Simulation summary

gaseous MoCpMe(CO)3⁺, doublet, cation of: tricarbonyl(cyclopentadienyl)(methyl)molybdenum
functional: ωB97X-D3(BJ)
center-to-ligand d$_{min}$(Mo–C): 2.060 Å
largest Mo–C separation between centre and ligand: 2.340 Å
smallest angle between two Mo–C bonds at the same Mo atom: 75 deg
largest carbon–molybdenum–carbon bond angle: 135 deg
lowest value of ∠C–Mo–Cp: 111 deg
maximum C–Mo–Cp angle: 115 deg

gaseous Mo(CO)4(PMe3), name: tetracarbonyl(trimethylphosphine)molybdenum
functional: ωB97X-D3(BJ)
center-to-ligand d$_{min}$(Mo–C): 1.920 Å
largest Mo–C separation between centre and ligand: 2.041 Å
distance between Mo and P: 2.463 Å
smallest angle between two Mo–C bonds at the same Mo atom: 88 deg
largest carbon–molybdenum–carbon bond angle: 177 deg
smallest angle between Mo–C and Mo–P bonds at the same Mo atom: 89 deg

gaseous Mo(MeCp)(CO)2, name: dicarbonyl(methylcyclopentadienyl)molybdenum
functional: ωB97X-D3(BJ)
center-to-ligand d$_{min}$(Mo–C): 1.963 Å
largest Mo–C separation between centre and ligand: 2.361 Å
C–Mo–C interatomic angle: 82 deg
smallest C-Mo-MeCp angle: 121 degrees
largest C-Mo-MeCp angle: 122 degrees

gaseous Mo(C4H6)(CO)2, name: (butadiene)dicarbonylmolybdenum
functional: ωB97X-D3(BJ)
center-to-ligand d$_{min}$(Mo–C): 1.912 Å
largest Mo–C separation between centre and ligand: 2.265 Å
C–Mo–C interatomic angle: 83 deg
smallest C-Mo-C4H6 angle: 103 degrees
largest C-Mo-C4H6 angle: 130 degrees

gaseous MoCp(NH2)⁻, doublet, anion of: amido(cyclopentadienyl)molybdenum
functional: ωB97X-D3(BJ)
center-to-ligand d$_{min}$(Mo–C): 2.142 Å
largest Mo–C separation between centre and ligand: 2.354 Å
distance between Mo and N: 1.972 Å
angle between the Mo–Cp centroid vector and the Mo–N bond: 168 deg